Compound & Functional & Remark & Hopping rate per path in the easiest direction at 25 °C [s⁻¹] & Hopping rate per path in the easiest direction at 100 °C [s⁻¹] & Hopping rate per path in the easiest direction at 250 °C [s⁻¹] & Hopping rate per path in the easiest direction at 400 °C [s⁻¹] \\
\hline
Cu adatom (single) on Cu(111), top layer Cu_3Al in composition & transition-state theory on PBEsol with r2SCAN+rVV10's prefactor & not checked against measurements; the added element's arrangement is assumed & 1.1e+09 & 4.8e+09 & 2.7e+10 & 7e+10 \\
a single Ru adatom on one layer of pseudomorphic W on Ru(0001) & transition-state theory on PBEsol with r2SCAN+rVV10's prefactor & not checked against measurements; the added element's arrangement is assumed & 370000 & 9.2e+06 & 3.5e+08 & 2.7e+09 \\